Calculated properties

We ran r2SCAN+D3(BJ) on TaWMo2S8 [No. 6] and found that its cell parameter a is 5.572 angstrom, its b lattice parameter is 3.215 angstrom and its length of lattice vector c is 12.26 angstrom.
When MnPd [No. 123] is calculated with DFT (LDA) (remark: not the ground state), the density of states N(E) averaged over approximately E_F ± 0.4 eV is 0.675 states/eV per atom, the DOS spin polarization near E_F is -43.95 %, the maximum site-projected spin moment is 3.652 μ_B, the magnetocrystalline anisotropy per atom (positive favours an easy axis over an easy plane) is 0.005 meV per atom, the K_u is 0.061 MJ/m³ and the orbital moment m_orb of the most strongly magnetic element is 0.022 μ_B. When MnPd (CuAuI type, P4/mmm) is measured, the ordered moment is 4.4 μB (for Mn, 298 K, neutron diffraction).
When Hf2Mn3Ga [No. 166] is calculated with DFT (r2SCAN), the cell parameter a is 4.879 angstrom and the length of lattice vector c is 12.49 angstrom.
When a K2Pb2AsSb(11-20) slab [No. 156] (thickness t = 8.8 Å) is calculated with hybrid DFT (HSE06), the average nearest-neighbor distance is 3.004 angstrom, the slab thickness between the outermost nuclei is 8.134 angstrom and the smallest interatomic separation is 2.667 angstrom.
We ran EV93 on an Ag2CuAl2(0001) slab [No. 166] (thickness t = 10.7 Å) (remark: doubtful) and found that its WF is 3.90 eV.
We ran DFT (r2SCAN) on an O(i)^× center in Ca2Au3Ga4Al [No. 115] (supercell size: 30 atoms) and found that its density of states N(E) averaged over approximately E_F ± 0.4 eV is 0.378 states/eV per atom.
We ran vdW-DF3-opt2 on a (100)-oriented film of BaZrN2 (roughly 10 angstroms thick) and found that its CBM depth below vacuum is 1.94 eV.
When the (001) surface of Al [Fm-3m] (12.0 Å film) is calculated with rSCAN, the density of states N(E) averaged over approximately E_F ± 0.2 eV is 0.384 states/eV per atom.
When a W(Bi) center in BaBi2O6 [No. 70] (substitution level 1/8) is calculated with DFT (PBEsol), the ΔE_sub is -5.30 eV.
When Ti3FeRu5Si3 [Imm2] is calculated with DFT (PBEsol), the G_VRH is 140.4 GPa, the VRH Young's modulus is 357.6 GPa, the Γ-point frequency of the computational cell's topmost phonon branch is 377.1 cm-1, the E_mix (ref. TiFe2Si and TiRu2Si, both Fm-3m) is 18.23 meV per atom, the Poisson's ratio from the Hill-averaged bulk and shear moduli is 0.273 and the v_L (polycrystal) is 7.261 km/s.
We ran r2SCAN+SOC on an Ir(Pt) center (next to 8 Pt and 4 Zn) in Pt5Pd2Zn [No. 139] (substitution level 1/25) (remark: doubtful: it includes the strain energy of another functional's geometry) and found that its ΔE_sub is 0.38 eV.
When a CaAu2GaGe(100) slab [No. 129] (thickness t = 8.6 Å) is calculated with DFT (r2SCAN) (remark: doubtful), the density of states N(E) averaged over approximately E_F ± 0.2 eV is 0.462 states/eV per atom.
We ran DFT (PBEsol) on a Ta(Nb) center in Zr3NbC2N2 [No. 166] (substitution level 1/4) and found that its density of states N(E) averaged over approximately E_F ± 0.4 eV is 0.305 states/eV per atom.
We ran BLYP on a Va(Si)^× center (site 1 of 8) in SnSi8C [No. 8] (supercell size: 30 atoms) and found that its density of states N(E) averaged over approximately E_F ± 0.4 eV is 0.289 states/eV per atom.
We ran DFT (r2SCAN) on a Va(Cs)^× center in CsGaSe2 [No. 5] (32-atom host supercell, chemical potentials taken from the elemental phases) and found that its E_f is 3.94 eV.
We ran HISS on a N(O) center in CrSnO2 [No. 166] (substitution level 1/14) and found that its density of states N(E) averaged over approximately E_F ± 0.4 eV is 0.075 states/eV per atom, its DOS spin polarization near E_F is 0.09 % and its maximum site-projected spin moment is 2.653 μ_B.
We ran r2SCAN+D3(BJ) on a Bi(Sn) center in Hf2ZrSnSe8 [No. 156] (substitution level 1/4) and found that its ΔE_sub is 1.12 eV.
We ran hybrid DFT (HSE06) on a Rh(Cu) center in 2H-cuprous aluminate (dopant: Rh, 25%) and found that its calculated HOMO-LUMO energy gap ΔE_HL is 0.000 eV.
When GaSiO3 [P-31m] is calculated with DFT (PBEsol), the V/N is 11.6 Å3/atom.
When a Cs2NiCl5(100) slab [No. 107] (thickness t = 18.0 Å) is calculated with hybrid DFT (HSE06), the maximum site-projected spin moment is 0.980 μ_B.
When Au3Ag3Al2 [No. 189] is calculated with DFT (r2SCAN), the density of states N(E) averaged over approximately E_F ± 0.2 eV is 0.230 states/eV per atom.
We ran r2SCAN+D3(BJ)-ATM on Ba2GaNbO6 [No. 123] and found that its calculated largest gap near E_F is 0.991 eV and its calculated HOMO-LUMO energy gap ΔE_HL is 0.991 eV.
When MgScGaSe4 [No. 16] is calculated with DFT (PBEsol), the v_L (polycrystal) is 3.374 km/s, the v_t (polycrystal) is 1.507 km/s and the θ_D^el is 169.2 K.
We ran DFT (PBEsol) on a MgCdSe2(010) slab [No. 8] (thickness t = 8.5 Å) and found that its CBM depth below vacuum is 4.04 eV.
When a substitutional vanadium impurity at the silver site in α-silver gallium oxide (substitution level 1/7) is calculated with SCAN+rVV10 (remark: doubtful: it includes the strain energy of another functional's geometry), the ΔE_sub is 0.01 eV.
We ran DFT (r2SCAN) on a (10-11)-oriented film of MgZr2 (roughly 14 Å in thickness, outermost Mg sites occupied by Ca) and found that its density of states N(E) averaged over approximately E_F ± 0.2 eV is 1.002 states/eV per atom.
When a Ti3WRu4(11-20) slab [No. 166] (thickness t = 4.3 Å) is calculated with HSE12s, the density of states N(E) averaged over approximately E_F ± 0.2 eV is 0.578 states/eV per atom.
We ran hybrid DFT (HSE06) on a Nb3Au2(110) slab [No. 139] (thickness t = 7.2 Å) and found that its WF is 4.63 eV.
We ran vdW-DF3-opt2 on Li2La4AgAuO4Se4 [No. 121] (remark: doubtful: it includes the strain energy of another functional's geometry) and found that its E_mix (ref. LiLa2AgO2Se2 and LiLa2AuO2Se2, both P-4m2) is -0.233 meV per atom.
We ran DFT (r2SCAN) on a La(Ba) center in BaScCuTe3 [No. 63] (substitution level 1/6) and found that its calculated largest gap near E_F is 0.432 eV and its calculated HOMO-LUMO energy gap ΔE_HL is 0.000 eV.
We ran optPBE-vdW on silver thioarsenate [No. 121] and found that its m_e* is 0.12 mₑ.
When the (100) surface of ScGa [Cmcm] (4.0 Å film) is calculated with r2SCAN+SOC, the density of states N(E) averaged over approximately E_F ± 0.2 eV is 1.466 states/eV per atom.